Calculated properties

YRhPdGe2 in P4/nmm by r²SCAN → Pd–Ge nearest-neighbor distance 2.44 Å, Rh–Ge nearest-neighbor distance 2.45 Å, Y–Pd nearest-neighbor distance 3.15 Å
tetragonal Au1 Bi2 Ca1 in I4/mmm by r²SCAN+rVV10 → Au–Bi nearest-neighbor distance 2.97 Å, Ca–Au nearest-neighbor distance 3.22 Å, smallest bismuth–bismuth separation d_min 3.29 Å
tetragonal Ag3 Ba2 In4 Mg1 in P-4m2 by r²SCAN → Ag–In nearest-neighbor distance 2.83 Å, Mg–In nearest-neighbor distance 2.89 Å, Ba–Ag nearest-neighbor distance 3.65 Å
hexagonal Cu9 La1 Mg2 in P63/mmc by r²SCAN → smallest copper–copper separation d_min 2.45 Å, Mg–Cu nearest-neighbor distance 2.83 Å, La–Cu nearest-neighbor distance 2.91 Å